When CoNi5Ti [I4mm] is calculated with EAM (force field), the volume is 11.8 Å³/atom.
When In₅N₃As₂ [I4/mmm] (at a pressure of 6 GPa) is calculated with GGA-PBEsol, the volume is 16.4 Å³/atom.
We ran SevenNet-l3i5 (machine-learned potential) on intermetallic Ti₆CoAu [I4/mmm] (remark: doubtful: it relaxed to a cell whose proportions differ from the given one's by over 8%) and found that its bulk modulus is 124 GPa.
When Ni2AuAl [F-43m] is calculated with GGA-PBEsol, the formation energy is -0.28 eV/atom.